Computed values

Compound & Case & Functional & Remark & Result \\
\hline
amorphous 2:1:2 indium-gallium-zinc oxide & metal atom (of those within 4 Å) whose 1s level changes most at an O vacancy (charge +2) & HSE06 on r2SCAN geometries & such values missed their lab check; a learned potential made the glass; some sites include a lasting rearrangement of the glass & ⁶⁷Zn nuclear quadrupole coupling constant C_Q (mean absolute value, 5 sites with Zn in that position) 21.2 MHz; smallest magnitude of C_Q = e²qQ/h for ⁶⁷Zn among 5 sites where the species is Zn 18.4 MHz; upper end of the range of ⁶⁷Zn C_Q magnitudes across 5 sites occupied by zinc 26.3 MHz; site-to-site variation in the absolute ⁶⁷Zn quadrupole coupling constant C_Q (1σ, 5 zinc sites) 3.1 MHz \\
glassy InGaZnO$_{4}$ & nearest metal to an H on metal at an O vacancy holding one H (charge -1; with two electrons trapped on metals) & LAK on r2SCAN geometries & such values missed their lab check; a learned potential made the glass; some sites may ionize in a larger cell; some sites include a lasting rearrangement of the glass; most sites are probably less stable than at charge +1 & ⁶⁷Zn nuclear quadrupole coupling constant C_Q (mean absolute value, 15 sites with Zn in that position) 21.0 MHz; smallest magnitude of C_Q = e²qQ/h for ⁶⁷Zn among 15 sites where the species is Zn 13.3 MHz; upper end of the range of ⁶⁷Zn C_Q magnitudes across 15 sites occupied by zinc 30.6 MHz; site-to-site variation in the absolute ⁶⁷Zn quadrupole coupling constant C_Q (1σ, 15 zinc sites) 4.8 MHz; size of the quadrupole coupling C_Q of ⁶⁷Zn (mean over the 12 sites where it's bonded to 3 O and 1 H) 21.0 MHz; size of the quadrupole coupling C_Q of ⁶⁷Zn (mean over the 3 sites where it's bonded to 4 O and 1 H) 21.4 MHz \\
amorphous Ga-Zn oxide (Ga:Zn = 1:5) & nearest metal to an H on metal at interstitial H (charge -1) & HSE06 on r2SCAN geometries & such values missed their lab check; a learned potential made the glass; some sites include a lasting rearrangement of the glass; most sites probably have a lower form & ⁶⁷Zn nuclear quadrupole coupling constant C_Q (mean absolute value, 7 sites with Zn in that position) 21.1 MHz; smallest magnitude of C_Q = e²qQ/h for ⁶⁷Zn among 7 sites where the species is Zn 10.2 MHz; upper end of the range of ⁶⁷Zn C_Q magnitudes across 7 sites occupied by zinc 35.5 MHz; site-to-site variation in the absolute ⁶⁷Zn quadrupole coupling constant C_Q (1σ, 7 zinc sites) 7.8 MHz \\
amorphous Ga-Zn-O with Ga:Zn = 1:1 & metal with a share of the trapped electrons at an O vacancy (charge 0) & LAK on r2SCAN geometries & such values missed their lab check; a learned potential made the glass & ⁶⁷Zn nuclear quadrupole coupling constant C_Q (mean absolute value, 5 sites with Zn in that position) 19.2 MHz; smallest magnitude of C_Q = e²qQ/h for ⁶⁷Zn among 5 sites where the species is Zn 16.1 MHz; upper end of the range of ⁶⁷Zn C_Q magnitudes across 5 sites occupied by zinc 20.8 MHz; site-to-site variation in the absolute ⁶⁷Zn quadrupole coupling constant C_Q (1σ, 5 zinc sites) 1.9 MHz; ⁷¹Ga QCC magnitude (C_Q), avg. of 10 sites where the metal is Ga 22.5 MHz; lowest gallium-71 quadrupolar coupling magnitude C_Q across 10 sites where the atom is gallium 11.3 MHz \\
amorphous In-Zn-O with In:Zn = 1:1 & metal atom (of those within 4 Å) whose 1s level changes most at an O vacancy (charge +2) & HSE06 on r2SCAN geometries & such values missed their lab check; a learned potential made the glass; some sites include a lasting rearrangement of the glass & ⁶⁷Zn nuclear quadrupole coupling constant C_Q (mean absolute value, 9 sites with Zn in that position) 37.1 MHz; smallest magnitude of C_Q = e²qQ/h for ⁶⁷Zn among 9 sites where the species is Zn 10.5 MHz; upper end of the range of ⁶⁷Zn C_Q magnitudes across 9 sites occupied by zinc 56.1 MHz; site-to-site variation in the absolute ⁶⁷Zn quadrupole coupling constant C_Q (1σ, 9 zinc sites) 17.7 MHz; size of the quadrupole coupling C_Q of ⁶⁷Zn (mean over the 3 sites where it's bonded to 3 O) 54.7 MHz; size of the quadrupole coupling C_Q of ⁶⁷Zn (mean over the 6 sites where it's bonded to 4 O) 28.3 MHz \\